First-principles data

[DFT (r2SCAN)] InGaZnO4 (amorphous), Ga atom (neighbours O at 1.82, 1.84, 1.85 and 1.92 Å; nearest metal In at 3.03 Å; 2.58 Å from the defect) at interstitial H (charge 0; as H on metal; nearest metals Zn at 1.8 Å, Ga at 2.5 Å, Ga at 2.6 Å, Ga at 2.8 Å and Zn at 2.9 Å) (remark: a learned potential made the glass; the structure isn't a minimum in HSE06; this form is never the stable one in HSE06): s-like net spin within the atom's PAW radius = -0.002 electrons, spin-up minus spin-down p occupancy of the atom's PAW sphere = -0.004 electrons, d-orbital spin population in the atom's PAW sphere = 0.000 electrons